Crystal & Symmetry & Method & Result \\
\hline
monoclinic Al2GaBiS6 & C2/c, No. 15 & r2SCAN+rVV10 & size of the Ga NMR quadrupolar coupling C_Q 16.6 MHz; highest Ga NQR frequency 8.42 MHz; electric field gradient V_zz at Al -2.63 ×10²¹ V/m²; η_Q(Al) 0.51; size of the Al NMR quadrupolar coupling C_Q 9.33 MHz; highest Al NQR frequency 2.68 MHz \\
tetragonal Pd4Sr2GeP3 & P-4m2, No. 115 & DFT-r2SCAN & size of the Ge NMR quadrupolar coupling C_Q 64.3 MHz; highest Ge NQR frequency 10.7 MHz \\